DFT results

When CoAu2F8 in P2_1/c is calculated with r2SCAN+U, the first-neighbor distance r(Au–F) is 1.91 Å and the first-neighbor distance r(Co–F) is 2.00 Å.
We ran DFT (r2SCAN) on BaSiF6 in Fm-3m and found that its computed direct band gap is 7.77 eV.